{"formula": "ordered ScTe₀.₅S₀.₅", "sg": "P4/mmm, No. 123", "xc": "PET-OMAD-S (machine-learned potential)", "lowest optical-branch frequency at the BZ center (negative for an imaginary mode) [cm⁻¹]": -34.92}
{"formula": "InGaTe2", "sg": "P3m1", "xc": "HSEsol", "me* [mₑ]": 0.11}
{"formula": "As₂P₃TeY₆", "sg": "C2/m, No. 12", "case": "same cell size and shape as La₆As₂P₃Te", "xc": "HSE", "calculated energy band gap [eV]": 0.00}
{"formula": "MoNi4", "sg": "I4/m", "xc": "GGA-PBEsol", "bulk elastic modulus [GPa]": 253}
{"formula": "Co₅Pd₄", "sg": "I4/mmm, No. 139", "xc": "PET-OMat-S (machine-learned potential)", "formation enthalpy [eV atom⁻¹]": 0.02}
{"formula": "Ir₂Mn", "sg": "Cmcm, No. 63", "xc": "HSE", "remark": "not the ground state; doubtful", "average DOS within approximately ±0.2 eV of the Fermi level [states/eV per atom]": 0.747}
{"formula": "GeN₂Sc₃", "sg": "P6₃/mmc, No. 194", "case": "external pressure of 6 GPa", "xc": "r²SCAN", "volume [Å³/atom]": 13.6}
{"formula": "Al₄CuNiRh₆", "sg": "I4/mmm, No. 139", "case": "-1.2% biaxial strain parallel to (001)", "xc": "GGA-PBEsol", "volume [Å³/atom]": 12.8}
{"formula": "Lu2SbO2", "sg": "I4/mmm", "xc": "WC", "remark": "doubtful: it includes the strain energy of another functional's geometry", "formation enthalpy [eV atom⁻¹]": -2.69}
{"formula": "BiInNiPd₃", "sg": "P3m1, No. 156", "case": "same cell size and shape as NiCu₃InBi", "xc": "r²SCAN", "average DOS within approximately ±0.2 eV of the Fermi level [states/eV per atom]": 0.392}
{"formula": "Al₂As₂InSb", "sg": "Cm, No. 8", "xc": "r²SCAN", "bulk elastic modulus [GPa]": 62}
{"formula": "AuMgSc", "sg": "P-62m, No. 189", "xc": "HSE", "volume [Å³/atom]": 20.3}